| Crystal | System | Theory | Remark | net number of W atoms deposited per unit area per cycle at 100 °C [atoms/nm²] |
|---|---|---|---|---|
| thermal (plasma-free) ALD of W on W(110), WOCl₄ + B₂H₆ chemistry | doses: 10 Pa for 2 s then 100 Pa for 10 s, with 5 s purges | a mean-field microkinetic model on rev-vdW-DF2 (worse than guessing on published processes) | this model missed its lab check; by-products leave only because the model's crowding weakens their binding; self-limited growth, with solid WB favoured | 2.9 |